## YOF (0001)/SmSF (001) stack
r2SCAN+rVV10 results
separation work: 0.49 J/m2
shortest interatomic distance across the interface: 2.19 Å
dipole-induced potential shift at the interface: -1.41 eV

## F-43m GaP(110) on P63/mmc MoS2(0001)
r2SCAN+rVV10 results
separation work: 0.27 J/m2
shortest interatomic distance across the interface: 3.37 Å
dipole-induced potential shift at the interface: -0.08 eV

## Ti₅Al₂C₃ (0001)/BaCu₂Se₂ (100) stack
r2SCAN+rVV10 results
remark: this method failed a lab check: work of separation
separation work: 3.12 J/m2

## Ti(0001) on MoN(10−10) (δ-MoN structure)
r2SCAN+rVV10 results
remark: this method failed its lab check
ideal work of separation (W_sep): 4.98 J/m2
work of adhesion (limited to the metal's work of cohesion): 4.81 J/m2
contact angle: 0 °